Relaxed structures from a DFT study of randomly placed C atoms on Mo sites in Mo3Si (Pm-3n); 6.2 per 100 lattice sites, or 8% of the Mo sites

They can include metastable forms, forms that only their symmetry keeps from distorting, and reference structures, such as a clean host or a free molecule. Many lattices were held, and may come from another functional. Learned potentials proposed many of the starting structures, and made any amorphous part.

A periodic cell (12 C, 132 Mo and 48 Si atoms), relaxed in PBEsol with the lattice free:
192
Lattice="0.0237 -9.4868 -9.7721 0.0057 -9.5017 9.7874 -14.4553 0.0222 0.014" pbc="T T T"
Si -12.01 -11.795 -7.346
Si -2.35 -11.839 -7.274
Mo -8.381 -9.466 -7.32
Mo -5.982 -9.469 -7.322
Mo -3.591 -9.457 -7.294
Mo -13.228 -9.411 -7.302
Mo -10.801 -9.418 -7.342
Mo -1.183 -9.425 -7.288
Si -11.997 -7.061 -7.271
Mo -9.574 -7.088 -6.173
Mo -9.6 -11.853 -6.126
Mo -14.417 -11.833 -6.107
Mo -4.781 -11.843 -6.116
Mo -4.854 -7.05 -6.099
Mo -14.364 -7.032 -6.099
C -1.474 -5.887 -5.179
Mo -2.383 -13.332 -4.871
Mo -12.029 -13.196 -4.913
Mo -7.187 -13.016 -4.926
Mo -12.016 -10.756 -4.913
Mo -2.363 -10.63 -4.875
Mo -7.203 -10.531 -4.878
Si -9.599 -9.489 -4.885
Si -14.407 -9.424 -4.86
Si -4.776 -9.419 -4.859
Mo -7.203 -7.958 -4.916
Mo -11.966 -5.823 -4.872
Mo -11.923 -8.307 -4.817
Mo -2.356 -7.972 -4.822
Si -14.321 -4.649 -4.798
Si -4.655 -4.878 -4.722
Mo -9.51 -6.912 -3.807
C -7.454 -5.87 -3.759
Mo -14.421 -11.857 -3.694
Mo -9.633 -11.903 -3.708
Mo -4.781 -11.837 -3.673
Mo -14.386 -7.013 -3.646
Mo -4.789 -7.137 -3.53
C -10.598 -8.554 -3.043
Mo -10.829 -14.309 -2.488
Mo -13.247 -14.238 -2.522
Mo -8.411 -14.246 -2.485
Mo -6.024 -14.211 -2.497
Mo -1.206 -14.218 -2.474
Si -12.009 -11.85 -2.485
Si -7.258 -11.81 -2.501
Si -2.36 -11.761 -2.452
Mo -8.745 -9.473 -2.453
Mo -6.083 -9.477 -2.451
Mo -3.541 -9.422 -2.45
Mo -0.796 -9.448 -2.462
Si -12.107 -7.332 -2.453
Mo -8.903 -4.716 -2.483
Si -7.239 -2.459 -2.501
Si -2.375 -2.429 -2.476
Si -12.064 -16.581 -2.355
Si -2.37 -16.609 -2.388
Mo -3.64 -14.207 -2.42
Si -2.333 -7.122 -2.371
C -10.966 -5.69 -2.375
Mo -6.144 -4.811 -2.369
Mo -12.89 -4.652 -2.429
Mo -1.067 -4.721 -2.352
Si -7.224 -7.194 -2.334
Mo -3.592 -4.807 -2.341
C -13.426 -9.71 -1.355
Mo -9.608 -16.661 -1.268
Mo -4.799 -16.612 -1.286
Mo -9.695 -11.92 -1.255
Mo -9.801 -7.212 -1.281
Mo 0.018 -16.537 -1.208
Mo -14.412 -11.782 -1.207
Mo -4.841 -11.811 -1.245
Mo -14.383 -7.028 -1.208
Mo -4.787 -2.386 -1.229
Mo -14.404 -2.297 -1.199
Mo -9.66 -2.306 -1.234
Mo -4.845 -7.181 -0.921
C -3.293 -8.468 -0.449
Mo -7.211 -15.433 -0.062
Si -9.767 -9.567 -0.062
Si -9.483 -0.051 -0.058
Si -14.402 -18.866 0.042
Mo -7.147 -17.811 -0.03
Mo -2.395 -17.793 0.043
Mo -2.465 -15.366 0.01
Si -9.658 -14.32 -0.012
Si -4.87 -14.223 -0.007
Si -0.189 -14.119 -0.045
Mo -12.078 -13.46 -0.038
Mo -7.251 -13.072 -0.046
Mo -2.486 -12.913 0.008
Mo -12.12 -10.846 -0.011
Mo -7.297 -10.711 -0.05
Mo -2.453 -10.361 -0.024
Mo -12.17 -8.387 -0.007
Mo -7.325 -8.339 -0.001
Mo -7.395 -5.955 -0.047
Mo -12.028 -5.866 -0.022
Si -4.818 -4.756 -0.018
Si -14.404 -4.693 0.001
Si -9.703 -4.701 -0.006
Mo -2.358 -3.657 -0.001
Mo -7.251 -3.562 -0.038
Mo -12.037 -3.387 0.027
Mo -7.162 -1.21 -0.017
Mo -2.379 -1.205 0.009
Mo -12.016 -0.732 -0.01
Si -4.928 -9.483 0.08
Mo -2.428 -6.205 0.09
Si -0.179 -9.377 0.155
C -11.012 -17.928 0.369
C -13.09 -15.245 0.353
Mo -9.587 -16.647 1.18
Mo -4.793 -16.621 1.183
Mo -0.033 -16.526 1.242
Mo -9.664 -11.929 1.184
Mo -4.828 -11.848 1.206
Mo -9.709 -7.163 1.175
Mo -14.429 -7.062 1.237
Mo -4.787 -2.37 1.217
Mo -14.419 -2.298 1.23
Mo -9.643 -2.338 1.223
Mo -0.051 -11.876 1.253
C -4.453 -6.308 1.25
Mo -6.034 -4.781 2.348
Si -7.165 -16.585 2.385
Mo -10.724 -14.253 2.424
Mo -8.142 -14.257 2.391
Mo -13.249 -14.241 2.427
Mo -3.924 -14.245 2.408
Si -12.046 -11.914 2.417
Si -7.224 -11.889 2.399
Mo -13.247 -9.51 2.446
Mo -10.867 -9.544 2.361
Mo -8.448 -9.531 2.381
Si -7.258 -7.161 2.386
Si -12.062 -7.146 2.398
Mo -8.442 -4.749 2.401
Mo -3.565 -4.698 2.394
Mo -1.173 -4.735 2.408
Si -7.212 -2.372 2.444
Si -2.468 -16.55 2.502
Mo -1.3 -14.247 2.493
Si -2.438 -11.916 2.501
Mo -3.613 -9.551 2.548
Mo -6.025 -9.535 2.45
Mo -1.236 -9.503 2.531
Si -2.334 -7.104 2.536
Mo -10.843 -4.751 2.45
Mo -13.221 -4.733 2.46
Mo -4.838 -7.142 3.25
C -5.829 -14.219 3.489
Mo -9.609 -11.85 3.63
Mo -9.628 -7.171 3.611
Mo -4.854 -11.993 3.666
Mo -14.438 -11.846 3.709
Mo -14.424 -7.129 3.684
Si -9.615 -14.141 4.726
Si -9.518 -9.547 4.829
Mo -7.172 -8.378 4.838
Mo -7.201 -5.938 4.808
Si -14.447 -4.783 4.844
Si -4.793 -4.8 4.758
Mo -7.139 -13.47 4.938
Mo -2.357 -13.363 4.935
Mo -11.997 -12.854 4.869
Mo -7.162 -10.836 4.87
Mo -2.427 -10.714 4.922
Mo -12.053 -10.251 4.86
Si -4.768 -9.494 4.887
Si -0.083 -9.461 4.908
Mo -2.443 -8.032 4.894
Mo -12 -6.322 4.885
Si -9.66 -4.794 4.858
C -11.087 -8.315 5.126
C -2.711 -5.912 5.757
Mo -4.794 -7.089 5.996
Mo -9.628 -11.862 6.107
Mo -4.789 -11.934 6.14
Mo -14.405 -11.805 6.15
Mo -9.543 -7.152 6.082
Mo -14.444 -7.097 6.103
Mo -10.831 -9.419 7.242
Si -11.995 -11.761 7.345
Mo -8.394 -9.526 7.302
Mo -6.001 -9.531 7.304
Mo -3.602 -9.508 7.325
Mo -13.255 -9.421 7.345
Si -7.188 -7.135 7.271
Mo -1.214 -9.475 7.355
Si -4.777 -9.502 9.774

A periodic cell (12 C, 132 Mo and 48 Si atoms), relaxed in PBEsol with the lattice free:
192
Lattice="4.8641 -9.4961 4.7791 14.5751 4.7528 0.0287 0.0019 4.8331 14.5056" pbc="T T T"
Mo 9.702 2.359 1.22
Mo 14.612 2.306 1.314
Mo 10.888 0.046 2.163
Mo 8.442 0.029 2.32
Si 2.354 -2.362 2.439
Si 7.218 -2.338 2.384
Mo 15.825 -0.057 2.401
Mo 5.998 0.001 2.386
Si 7.299 2.381 2.423
Mo 13.385 -0.103 2.476
Mo 0.843 -0.041 2.543
Mo 3.511 -0.007 2.457
Si 12.332 2.339 2.592
Mo 14.708 -2.478 3.58
Mo 4.839 -2.392 3.621
Mo 9.755 2.319 3.632
Mo 4.877 2.354 3.622
Mo 9.718 -2.262 3.674
C 11.651 -1.151 3.913
Mo 14.545 2.218 4.077
Mo 12.167 -5.776 4.779
Si 4.934 -4.787 4.822
Si 14.668 -4.814 4.82
Si 9.763 -4.587 4.818
Mo 17.066 -3.769 4.757
Mo 2.464 -3.643 4.782
Mo 7.356 -3.168 4.83
Mo 12.146 -3.212 4.806
Mo 17.085 -1.315 4.809
Si 14.66 -0.19 4.794
Si 4.841 -0.036 4.828
Si 9.764 -0.006 4.85
Mo 7.285 0.826 4.838
Mo 12.101 0.762 4.77
Mo 7.338 3.409 4.813
Si 9.808 4.751 4.792
Mo 7.262 -8.244 4.882
Mo 7.337 -5.791 4.863
Mo 2.397 -1.241 4.866
Mo 2.408 1.177 4.885
Mo 12.128 3.44 4.951
Si 14.542 4.615 5.024
C 8.367 -1.275 5.251
C 13.452 1.973 5.928
Mo 9.713 -7.061 6.007
Mo 4.855 -2.392 6.017
Mo 14.673 -2.447 5.997
Mo 4.892 2.377 6.028
Mo 9.728 2.355 6.056
Mo 4.834 -7.199 6.162
Mo 9.725 -2.361 6.557
Mo 13.432 0.134 7.148
Mo 3.678 -4.781 7.162
Mo 6.108 -4.76 7.238
Mo 13.544 -4.761 7.195
Mo 16.194 -4.821 7.23
Mo 8.575 -4.71 7.209
Mo 11.037 -4.749 7.21
Si 2.423 -2.443 7.152
Si 12.282 -2.348 7.187
Si 17.03 -2.341 7.245
Mo 15.839 -0.035 7.167
Si 7.288 2.388 7.212
Mo 8.503 4.803 7.225
Si 7.225 -7.151 7.272
Si 7.199 -2.355 7.271
Mo 1.199 -0.07 7.348
Mo 3.641 -0.013 7.253
Mo 6.04 0.032 7.287
Mo 8.477 -0.034 7.269
Mo 10.967 0.066 7.295
Si 2.514 2.381 7.292
Si 12.127 2.423 7.3
Mo 10.9 4.808 7.263
Mo 13.341 4.763 7.368
C 18.275 -3.809 7.635
Mo 14.567 7.183 8.113
Mo 4.807 -2.366 8.444
Mo 14.659 -2.354 8.419
Mo 4.862 2.46 8.443
C 10.104 -1.461 8.5
Mo 9.644 2.439 8.469
C 14.963 3.306 8.737
Mo 4.841 -7.136 8.877
Si 14.55 0.111 9.549
Mo 2.403 3.913 9.533
Mo 7.386 -5.886 9.611
Si 4.859 -4.7 9.578
Si 9.803 -4.718 9.55
Mo 12.237 -3.602 9.589
Mo 7.3 -3.498 9.612
Mo 17.076 -3.495 9.62
Mo 2.428 -1.407 9.58
Mo 12.183 -1.161 9.556
Mo 16.981 -0.732 9.62
Mo 2.425 1.271 9.633
Mo 12.095 1.268 9.642
Mo 12.13 6.007 9.649
Mo 7.195 -1.127 9.687
Si 4.772 0.064 9.664
Si 9.655 0.116 9.679
Mo 7.223 1.27 9.675
Mo 12.012 3.627 9.708
Mo 7.212 3.697 9.654
Si 9.642 4.858 9.694
Si 14.571 4.967 9.732
C 3.234 -3.435 10.025
Mo 9.726 -2.33 10.459
Mo 14.462 2.498 10.563
C 5.821 -6.857 10.844
Mo 14.632 -2.303 10.798
Mo 14.603 7.243 10.768
Mo 4.908 -2.337 10.878
Mo 4.779 2.498 10.851
Mo 9.641 2.485 10.88
Mo 6.102 -4.757 11.872
Mo 8.539 -4.684 11.945
Si 17.043 -2.286 11.924
Mo 10.963 -4.674 11.977
Si 12.142 -2.287 11.99
Mo 3.625 0.025 12.044
Mo 10.91 0.074 11.989
Mo 13.335 0.09 11.966
Mo 15.744 0.089 12.015
Mo 18.202 0.126 12.014
Si 2.37 2.405 11.974
Si 16.938 2.431 12.018
Mo 5.637 4.882 12.046
Si 12.215 7.165 12.046
Si 7.368 -2.36 12.06
Mo 6.046 0.049 12.086
Mo 8.463 0.071 12.055
Si 12.106 2.406 12.128
Si 7.181 2.5 12.078
Mo 13.342 4.782 12.068
Mo 15.767 4.784 12.088
Mo 8.323 4.856 12.058
Mo 10.86 4.841 12.17
C 3.557 3.968 12.365
Mo 9.773 -2.253 13.103
Mo 14.577 -2.271 13.202
Mo 14.58 2.47 13.166
Mo 4.909 -2.35 13.266
Mo 4.778 2.406 13.3
Mo 9.629 2.45 13.281
Mo 9.664 7.185 13.265
Mo 14.644 7.159 13.288
Si 4.868 -4.732 14.382
Si 9.692 -4.55 14.357
Mo 12.138 -3.34 14.422
Mo 17.028 -1.127 14.406
Mo 12.142 -0.729 14.439
Si 9.668 0.101 14.437
Si 14.596 0.104 14.401
Si 9.521 4.776 14.421
Mo 7.321 -1.504 14.5
Si 4.903 0 14.505
Mo 2.426 1.229 14.498
Mo 7.252 1.155 14.494
Mo 17.036 1.25 14.468
Mo 12.171 3.384 14.518
Mo 2.468 3.646 14.495
Mo 7.141 3.615 14.459
Mo 17.008 3.617 14.491
Si 14.41 4.846 14.52
Si 4.803 4.907 14.523
C 11.118 5.911 14.485
Mo 7.216 6.089 14.47
Mo 12.138 7.906 14.516
Si 14.591 9.47 14.561
C 6.529 -3.566 14.874
C 12.562 1.326 15.204
Mo 14.562 -2.261 15.632
Mo 9.785 -2.188 15.63
Mo 14.616 2.417 15.649
Mo 4.9 -2.391 15.733
Mo 4.805 2.432 15.71
Mo 9.603 2.503 15.69
Si 12.13 -2.243 16.83
Mo 10.95 0.178 16.84
Mo 6.382 -4.631 16.884
Mo 3.669 0.042 16.908
Mo 15.87 0.017 16.865
Mo 18.351 0.007 16.908
Mo 6.084 0.058 16.92
Mo 13.42 0.141 16.897
Mo 8.525 0.169 16.921
Si 17.081 2.39 16.911
Si 12.127 2.473 16.88
Si 7.403 -2.255 17
Mo 9.746 -2.183 18.099
Mo 4.913 -2.356 18.178

A periodic cell (12 C, 132 Mo and 48 Si atoms), relaxed in PBEsol with the lattice free:
192
Lattice="0.0196 -9.7721 -9.5537 0.0331 -9.7826 9.5638 -14.3422 -4.8493 -0.0076" pbc="T T T"
Mo -4.69 -12.28 -7.974
Si -7.24 -12.269 -7.256
Si -11.888 -12.156 -7.25
Mo -8.289 -14.674 -7.222
Mo -10.716 -14.634 -7.221
Mo -13.119 -14.543 -7.205
Mo -5.925 -9.852 -7.171
Mo -3.526 -9.755 -7.19
Mo -1.144 -9.737 -7.16
Si -2.338 -12.177 -7.033
Mo -9.543 -12.206 -6.137
C -5.654 -11.939 -6.056
Mo -14.31 -12.15 -5.992
C -13.386 -17.49 -5.899
Mo -7.093 -15.882 -4.867
Mo -11.938 -15.846 -4.871
Si -4.732 -14.75 -4.91
Mo -7.108 -13.445 -4.911
Mo -7.147 -10.943 -4.86
Si -9.486 -14.658 -4.786
Mo -11.904 -13.402 -4.831
Mo -11.922 -10.962 -4.815
Mo -2.354 -11 -4.804
Si -9.522 -9.767 -4.817
Si 0.012 -9.763 -4.804
Si -4.651 -9.715 -4.821
Mo -7.095 -8.52 -4.827
Mo -2.339 -8.508 -4.771
Mo -11.801 -18.36 -4.703
Mo -2.403 -13.5 -4.748
Mo -2.306 -6.07 -4.684
Mo -4.736 -12.227 -4.027
Mo 0.023 -12.232 -3.974
Mo -4.717 -7.246 -3.934
Mo -4.698 -17.155 -3.685
Mo -9.495 -12.198 -3.675
Mo -9.517 -17.159 -3.596
Mo -14.315 -12.177 -3.588
Mo -9.513 -7.335 -3.595
Si -12.108 -16.83 -2.48
Mo -13.186 -14.577 -2.451
Si -2.437 -12.239 -2.495
Si -7.073 -12.119 -2.538
Mo -1.347 -9.822 -2.475
Mo -12.892 -19.515 -2.426
C -11.054 -18.41 -2.413
C -7.917 -18.335 -2.405
Si -2.415 -17.064 -2.365
Si -6.828 -16.74 -2.427
Mo -3.884 -14.657 -2.443
Mo -10.608 -14.625 -2.431
Mo -7.991 -14.557 -2.423
Mo -1.231 -14.646 -2.401
Si -11.885 -12.217 -2.407
Mo -13.114 -9.772 -2.387
Mo -10.682 -9.776 -2.401
Mo -8.234 -9.753 -2.434
Mo -5.593 -9.732 -2.448
Si -6.955 -7.389 -2.419
Si -2.461 -7.412 -2.351
Si -11.947 -7.337 -2.375
Mo -5.936 -4.915 -2.362
Mo -3.538 -4.906 -2.336
Mo -1.155 -4.925 -2.338
C -5.88 -14.289 -1.516
C -3.782 -9.379 -1.483
Mo -4.843 -12.291 -1.36
Mo -0.013 -12.251 -1.322
Mo -9.471 -17.163 -1.241
Mo -0.007 -17.094 -1.192
Mo -9.471 -12.207 -1.217
Mo -9.525 -7.354 -1.228
Mo -0.015 -7.389 -1.2
Mo -4.707 -17.183 -1.106
Mo -14.332 -7.319 -1.063
Mo -4.684 -7.337 -0.96
Mo -11.822 -18.302 -0.177
Mo -11.923 -20.757 -0.056
Mo -7.193 -18.315 -0.1
Si -9.454 -14.667 -0.069
Mo -2.392 -13.034 -0.096
Si 0.019 -9.882 -0.092
Mo -11.959 -23.232 -0.04
Mo -7.076 -20.809 0.035
Si -9.49 -19.542 0.034
Si -4.762 -19.543 0.027
Mo -2.351 -18.31 0.029
Mo -11.884 -15.86 -0.03
Mo -7.031 -15.852 0.019
Mo -2.411 -15.777 -0.017
Si -0.032 -14.628 -0.045
Mo -11.912 -13.442 -0.023
Mo -7.099 -13.397 0.048
Mo -11.947 -11.008 0.01
Mo -7.142 -10.998 -0.034
Si -9.56 -9.795 -0.001
Mo -2.39 -8.986 -0.021
Mo -11.965 -8.553 0.025
Mo -7.162 -8.576 -0.031
Mo -7.154 -6.161 -0.037
Mo -2.376 -6.245 0.039
Mo -11.938 -6.106 0.007
Si -9.499 -4.915 -0.012
Si -4.694 -4.806 0.042
Mo -7.101 -3.718 0.011
Si -0.024 -0.038 0.01
Si -4.628 -14.599 0.113
Si -4.858 -9.753 0.112
Si 0.012 -4.967 0.062
Mo -2.293 -3.702 0.073
Mo -2.403 -1.22 0.068
Mo -9.532 -21.966 0.737
C -2.656 -11.041 0.855
Mo -14.271 -17.114 1.11
Mo -9.507 -17.054 1.187
Mo 0.016 -17.064 1.197
Mo -14.316 -12.288 1.191
Mo -9.537 -12.228 1.222
Mo -4.739 -12.159 1.176
Mo -9.541 -7.351 1.164
C -4.348 -6.423 1.199
Mo -4.688 -17.114 1.49
Mo -0.018 -2.43 1.516
C -3.431 -15.504 1.961
C -1.252 -4.022 2.037
Mo -13.223 -19.509 2.34
Mo -10.762 -19.533 2.342
Si -11.918 -17.13 2.348
Si -7.118 -17.107 2.349
Si -2.349 -7.534 2.326
Si -7.149 -7.405 2.349
Mo -5.84 -5.083 2.294
Mo -8.315 -19.533 2.355
Mo -13.081 -14.708 2.367
Mo -10.668 -14.661 2.379
Mo -8.223 -14.636 2.394
Mo -1.483 -14.642 2.367
Si -2.396 -12.299 2.446
Si -11.934 -12.217 2.392
Si -7.141 -12.226 2.42
Mo -3.595 -9.865 2.444
Mo -1.137 -9.912 2.366
Mo -10.867 -9.803 2.394
Mo -8.412 -9.797 2.395
Mo -6 -9.803 2.448
Si -11.909 -7.344 2.378
Mo -3.108 -4.993 2.387
Si -2.357 -17.118 2.472
Mo -5.653 -14.672 2.465
Mo -13.443 -9.751 2.498
Mo -4.736 -7.387 3.222
Mo -9.534 -7.311 3.538
Mo -9.503 -17.101 3.567
C -5.551 -16.738 3.63
Mo 0.023 -12.271 3.593
Mo -4.763 -12.209 3.622
Mo 0.019 -7.431 3.579
Mo -9.547 -12.25 3.691
Si -14.292 -19.513 4.74
Mo -11.9 -18.322 4.775
Mo -11.892 -15.896 4.788
Mo -7.159 -15.842 4.777
Si -9.523 -14.628 4.802
Si -4.663 -14.594 4.817
Mo -11.934 -13.464 4.796
Mo -7.122 -13.442 4.812
Mo -11.955 -11.036 4.767
Mo -7.178 -11.034 4.837
Mo -2.385 -11.023 4.828
Si -9.553 -9.902 4.787
Si -4.822 -9.773 4.845
Si 0.024 -9.848 4.779
Mo -2.382 -8.625 4.786
Mo -2.404 -6.168 4.788
Mo -2.33 -13.443 4.862
Mo -7.251 -8.556 4.881
Si -0.022 -5 4.873
Mo 0.035 -12.251 6.035
Mo -0.043 -7.387 5.975
Mo -4.747 -12.23 6.07
Mo -9.53 -12.312 6.296
Si -12.008 -12.163 7.114
Mo -13.139 -14.674 7.178
Mo -10.711 -14.656 7.217
Mo -8.301 -14.725 7.186
Si -7.117 -12.286 7.24
Si -2.348 -12.229 7.25
Mo -6.256 -9.823 7.2
Mo -3.663 -9.802 7.214
Mo -1.216 -9.792 7.196
C -10.475 -12.468 8.275
Mo -4.702 -12.205 8.533
